Fe₂O(AsO₄) (C2/m, No. 12) by r²SCAN+U → magnetic moment per atom 0.00 μB/atom
VCr2Cu (P4/nmm) by DFT (r2SCAN) → enthalpy of formation 0.06 eV per atom
Cu2Mg3O5 (C2) by r²SCAN+U → bulk modulus B 163 GPa
MgScGaO₄ (P4₁22, No. 91) by r²SCAN+U → magnetic moment per atom 0.00 μB/atom
HfTi₂Co₄Sn₂Sb (Imm2, No. 44) by DFT (PBEsol) → volume 15.8 Å³/atom
Y3ScP4 (Pm-3m) by DFT (r2SCAN) → volume 22.0 Å³/atom
TiSnO₂ (R-3m, No. 166) by r²SCAN+U+rVV10 (remark: the magnetic order is undecided) → maximum magnetic moment on an individual atom 0.65 Bohr magnetons, magnetisation μ0M 0.00 T, magnitude of the spin polarization at the Fermi level 0.00 %, energy advantage of parallel spin alignment over the best alternative arrangement -2 meV per magnetic atom
Mo₅Mn₆Si₈ (Pnma, No. 62) by DFT (r2SCAN) → volume 13.0 Å³/atom